Calculated properties

We ran r2SCAN-D4//PBE0-D3(BJ) on the gas-phase reaction Mg(OiPr)2 → Mg(OH)(OiPr) + propene (remark: not checked against measurements) and found that its reaction enthalpy at 298 K is 62.6 kJ mol⁻¹.
We ran r2SCAN ΔSCF on HSE06 geometries on an O atom (bonded to 3 Al at 1.74 to 1.87 Å; 3.6 Å from the defect's centre; 2.9 Å into the amorphous Al2O3 from the interface at the Ga face (0001) of GaN) at an O vacancy (charge +2; 2.7 Å into the amorphous Al2O3 from the interface at the Ga face (0001) of GaN) in a stack of Al2O3/GaN(0001) (remark: atoms' shifts narrowly missed their lab check; one small model of the interface; the glass has partly ordered; includes a wider rearrangement of the stack; atoms move off their sites) and found that its ΔBE (O 1s, same atom, with defect minus without) is 1.18 eV.
When the reaction H2(g) → H* + H* (dissociative adsorption; H goes to the Ga adatom and H to the Ga rest atom) at an adatom and the nearest rest atom (bare Ga and bare Ga) on clean (2×2)-reconstructed GaN(0001) with gallium adatoms (slab model with a 1.05 nm² lateral cell) is calculated with transition-state theory on r2SCAN+rVV10 (remark: this method missed its lab check on barriers), the base-10 logarithm of the per-site rate (s⁻¹, per free site) of barrier crossing from the gas at 1 Torr and 700 °C is 3.2, the base-10 logarithm of the per-site rate (s⁻¹, per free site) of barrier crossing from the gas at 1 Torr and 900 °C is 3.3 and the base-10 logarithm of the per-site rate (s⁻¹, per free site) of barrier crossing from the gas at 1 Torr and 1100 °C is 3.4.
When Hf(MeCp)(NH3) adsorbed on Hf/N-terminated HfN(100) is calculated with optB88-vdW//rev-vdW-DF2 (remark: the same calculation in rev-vdW-DF2 missed its lab check; the program warned about an electronic state), the formation energy ΔEf with respect to solid hafnium and gaseous CH4, NH3 and H2 is 4.68 eV.
We ran HSE06 on r2SCAN+rVV10 geometries on antipolar o-HfO2 (Pbca) (in-plane lattice fixed to the polar phase's (111) plane at +1% biaxial strain, most stable orientation of this phase) (remark: not checked against measurements) and found that its total energy difference with respect to the Pca2_1 ferroelectric film is -9.2 meV per formula unit.
When an O atom (bonded to 4 In at 2.18 to 2.59 Å) in amorphous In-Ga-O with In:Ga = 3:1 (quenched sample no. 3, free of defects) is calculated with r²SCAN (remark: such values missed their lab check; a learned potential made the glass; the sign means little, as η is near 1), the ¹⁷O QCC (C_Q) is 2.06 MHz and the electric-field-gradient (EFG) asymmetry η is 0.97.
When the reaction RuCpEt(CO)2 → Ru(C5H5)Et(CO)* + CO* (RuCpEt(CO)2 = dicarbonyl(cyclopentadienyl)(ethyl)ruthenium) at a full inhibitor layer of acetylacetone (enol) (bound by Hacac → C5H7O2* + ½ H2; 2.5 per nm²), less one molecule per cell, on clean Ru(0001) surface (1.57 nm² supercell, gas pressure 10 Pa) is calculated with transition-state theory on r2SCAN+rVV10 (remark: not checked against measurements; from a constrained structure, not a true saddle; the product can fall back, so it assumes a further step that takes 1 s; the top may be a constrained point on the way into the layer; with estimated vibrations), the log₁₀ of the net reaction rate per surface site (s⁻¹) at 150 °C, side reactions ignored is 2.9, the log₁₀ of the net reaction rate per surface site (s⁻¹) at 250 °C, side reactions ignored is 1.5 and the log₁₀ of the net reaction rate per surface site (s⁻¹) at 350 °C, side reactions ignored is -0.8.
When the reaction HCl* + O* → OH* + Cl* on W(110) is calculated with rev-vdW-DF2 (remark: not checked against measurements), the ΔEr (each adsorbed species calculated separately) is -1.09 eV.
We ran HISS on an O vacancy near the interface of orthorhombic Hf0.5Zr0.5O2(100) on amorphous SiO2 (interface 2, 5.7 Å deep in orthorhombic Hf0.5Zr0.5O2, 2 bonds to Hf and 1 to Zr) (remark: one site in one model; a nearby site is lower; a lower state of another sort isn't counted; the same calculation in HSE06 missed its lab check) and found that its effective correlation energy U_eff at charge state 0 is 1.17 eV.
We ran ωB97X-D3(BJ) on gaseous Si(CH3)3(OSiH2OSiH2OSiH2OSiH2OCH3) and found that its electric dipole moment is 1.43 D.
When interstitial Ar diffusion in TiN (space group Fm-3m) (stable configuration: substitutional Ar plus the N it ejects, evaluated at the highest-energy saddle for three-dimensional diffusion, 4 N and 4 Ti around Ar, host N shifted out of lattice positions) is calculated with r²SCAN, the minimum Ar-N distance is 2.09 Å, the minimum Ar-Ti distance is 2.17 Å and the distance from Ar to the nearest ideal N lattice site (vacant) is 1.30 Å.
When NiAs-type NiBi (space group P63/mmc) is calculated with RPBE + Boltzmann transport (remark: the same calculation in r2SCAN missed its lab check), the ρa(295 K), phonon-limited is 9.99 μΩ-cm, the ρc(295 K), phonon-limited is 14.7 μΩ-cm and the orientationally averaged phonon-limited resistivity at 295 K is 11.2 μΩ-cm.
We ran r²SCAN on layer-ordered Sc-substituted GaN (layered hexagonal, no buckling allowed, 25 cation% Sc in total, all in alternate basal planes) (no external stress, supercell composition Ga36Sc12N48) and found that its unit-cell parameter a is 3.430 Å and its lattice parameter c is 4.558 Å.
When the O atom (of those within 4 Å) whose 1s level changes most at interstitial H (charge -1) in amorphous multicomponent oxide with In, Ga and Zn cations in a mole ratio of 1:1:4 is calculated with r2SCAN ΔSCF (remark: not checked against measurements; a learned potential made the glass; without the cell's charged background, about 0.2 eV higher per unit of positive charge; some sites include a lasting rearrangement of the glass; most sites probably have a lower form), the mean O 1s binding energy of 16 sites minus that of all O atoms in the defect-free film is -0.38 eV, the shift in O 1s core-electron binding energy (ΔCEBE) from the O average of the film without defects, minimum of 16 sites is -1.05 eV, the O 1s core-level shift (CLS) from the mean O 1s BE of the defect-free film, maximum across 16 sites is 0.82 eV, the O 1s core-level binding energy shift relative to the O average in the defect-free film, averaged over the 3 sites bonded to 1 In and 2 Zn is -0.90 eV and the O 1s core-level binding energy shift relative to the O average in the defect-free film, averaged over the 3 sites bonded to 1 In and 3 Zn is -0.58 eV.
When the reaction Si-Si + HCl → Si-Cl + H-Si of one molecule with one Si-Si bond in amorphous SiC:H with a hydrogen content of 42 at.% (simulation cell Si40C44H60) (at one 2.39 Å bond picked as typical, with the attacked Si bonded to 2 C and 2 Si, and the leaving Si to 1 H, 2 C and 1 Si at angles of 98°, 116° and 116° to the bond) is calculated with r2SCAN on r2SCAN+rVV10 geometries (remark: barely checked against measurements; the glass is a bond-switching model; probably about 0.2 eV too low, to judge by coupled cluster on molecules), the transition-state energy relative to the gas-phase molecule and pristine glass is 1.54 eV and the Ea (from the molecule's lowest state next to the bond) is 1.08 eV.
When the gas-phase dissociative ionization e⁻ + Ru(chd) → Ru + chd⁺ + 2 e⁻ (chd: 1,3-cyclohexadiene) is calculated with PBE0-D3(BJ)//ωB97X-D3(BJ) (remark: not checked against measurements; an atom's spin-orbit lowering may be too small), the minimum energy thermochemically required for the reaction at 0 K is 10.04 eV.